Crystal & Symmetry & Functional & Remark & Net magnetic moment [μB/atom] \\
\hline
hexagonal C5SnTa6 & P6_3/mmc & r2SCAN meta-GGA & - & 0.00 \\
Ba7Nb6O21 & R-3m & r2SCAN meta-GGA & - & 0.00 \\
tetragonal CsRh40Te8 & P4/mmm & r2SCAN+rVV10 & - & 0.00 \\
Ce4Os7 & P-3m1 & r2SCAN meta-GGA & the magnetic order is undecided & 0.10 \\
Ni26Zn8N9 & Amm2 & r2SCAN meta-GGA & - & 0.00 \\
monoclinic OS5Te24Zn30 & C2 & HSEsol & - & 0.00 \\
monoclinic B2Ba2CaO6 & C2/m & PBE0 & - & 0.00 \\
hexagonal O19Ta7Tl & P-6c2 & r2SCAN meta-GGA & - & 0.00 \\
Bi4Te3Se3 & R3m & HSE06+D3 & - & 0.00 \\
cubic F6MgZr & - & r2SCAN meta-GGA & - & 0.00 \\
InAl2Sb3 & P63mc & r2SCAN+rVV10 & - & 0.00 \\
tetragonal Al2BaIn2 & I4/mmm & r2SCAN+rVV10 & - & 0.00 \\
rhombohedral C2In2Zr3 & R-3m & r2SCAN meta-GGA & - & 0.00 \\
monoclinic Bi4C8CdGa4Hf12Ta2 & P2/m & r2SCAN+rVV10 & - & 0.00 \\
tetragonal BiTi2Zn & I4/mmm & r2SCAN meta-GGA & - & 0.00 \\
Ba8Bi2O11 & P-1 & r2SCAN meta-GGA & - & 0.00 \\
tetragonal K2MgS4Sn & I-42m & r2SCAN+rVV10 & - & 0.00 \\
orthorhombic As4Ba4O3Zn5 & C222_1 & r2SCAN+rVV10 & - & 0.00 \\
triclinic Ba8Ca8GdMo7O48Sr7Ta & P1 & r2SCAN meta-GGA & the magnetic order is undecided & 0.09 \\
La2YPt2 & R-3 & r2SCAN meta-GGA & - & 0.00 \\
monoclinic Gd3HK3NO5 & C2/m & HSE06 hybrid DFT & the magnetic order is undecided & 0.00 \\
orthorhombic Ca2Cu2Mg & Immm & r2SCAN meta-GGA & - & 0.00 \\
orthorhombic Ag2Al2Ti & Cmmm & r2SCAN meta-GGA & - & 0.00 \\
emplectite BiCuS2 & - & r2SCAN+D4 & - & 0.00 \\
orthorhombic Fe3GaIr2 & Immm & r2SCAN meta-GGA & - & 1.61 \\
Zn4Ta2O9 & P-3c1 & r2SCAN+rVV10 & - & 0.00 \\
tetragonal BaF12P2 & P-4m2 & HSE06+D3 & - & 0.00 \\
triclinic CdCu15LaO64Sr39 & P1 & r2SCAN+U & - & 0.00 \\
BaAcSiO3N & Pnma & r2SCAN meta-GGA & - & 0.00 \\
rhombohedral Mg3Mo7O24 & R-3c & r2SCAN+U & - & 0.00 \\
Sr2TiVO6 & I4/mmm & r2SCAN+U & - & 0.00 \\
orthorhombic Ga2Mn5N & Cmmm & r2SCAN meta-GGA & - & 0.45 \\